Simulation summary

Formula, Symmetry, System, Theory, Remark, Result
La4MgRu, "F-43m, no. 216", "Mn replacing Ru, substitution level 1/4", r2SCANh, "doubtful: the moment doesn't fit the electron count, so bands are partly filled on this k-mesh", calculated energy gap between occupied and unoccupied states 0.000 eV; net μ_spin per cell 2 μB; largest on-site spin moment 4.194 μB
ilmenite-type ZnGeO3, R-3, "Se substituting for Zn, 1 in 8", HSE06, -, calculated energy gap between occupied and unoccupied states 2.266 eV
GaIn5Sb6, "P1, no. 1", "Sn replacing In (site 2 of 3), substitution level 1/15", PBEsol, -, calculated energy gap between occupied and unoccupied states 0.000 eV
MoSSe, P3m1, "Fe substituting for Mo (next to 3 S and 3 Se), 1 in 12", HSE06+D3(BJ), -, calculated energy gap between occupied and unoccupied states 0.000 eV; net μ_spin per cell 2 μB; largest on-site spin moment 3.081 μB
Hf4S3Se5, Pm, "P substituting for Se (site 2 of 5), 1 in 10", HSE06+D3(BJ), -, calculated energy gap between occupied and unoccupied states 0.000 eV
O12Si3WZn3, "R3, no. 146", "B replacing Si, substitution level 1/6", EV93, -, calculated energy gap between occupied and unoccupied states 1.272 eV
In7P6Sb, Cm, -, mBEEF, -, calculated energy gap between occupied and unoccupied states 0.000 eV
beta-NOTa, -, "Co replacing Ta, substitution level 1/8", DSH, -, calculated energy gap between occupied and unoccupied states 1.524 eV
hexagonal-diamond germanium, "P6_3/mmc, no. 194", "Mn on a lattice site, substitution level 1/48", TASK, "doubtful: the moment doesn't fit the electron count, so bands are partly filled on this k-mesh", calculated energy gap between occupied and unoccupied states 0.000 eV
Al2As3Ga5Sb4, "Imm2, no. 44", "Sn replacing Ga (next to 3 As and 1 Sb), substitution level 1/10", r2SCAN+SOC, -, calculated energy gap between occupied and unoccupied states 0.000 eV
CsSnSb, P63mc, "Te substituting for Sb, 1 in 8", PBEsol+D3(BJ), "doubtful: the moment doesn't fit the electron count, so bands are partly filled on this k-mesh", calculated energy gap between occupied and unoccupied states 0.000 eV
Ag2HgSnS2Te2, C2, "P substituting for S, 1 in 8", TM, -, calculated energy gap between occupied and unoccupied states 0.000 eV
AgS4ScTi, "Imma, no. 74", "Sb replacing Ti, substitution level 1/4", rMS-RPBEl, -, calculated energy gap between occupied and unoccupied states 0.000 eV
cadmium gallium oxide, "P-42m, no. 111", "neutral Cd vacancy, cell size N_atoms = 28", HSE06, -, calculated energy gap between occupied and unoccupied states 2.047 eV; net μ_spin per cell 2 μB; largest on-site spin moment 0.429 μB
As7B2GaIn4, "Imm2, no. 44", "Ge replacing In (site 2 of 2), substitution level 1/8", r2SCAN, -, calculated energy gap between occupied and unoccupied states 0.000 eV
Ge3SSe4Sn2, "Cm, no. 8", -, BEEF-vdW, -, calculated energy gap between occupied and unoccupied states 0.192 eV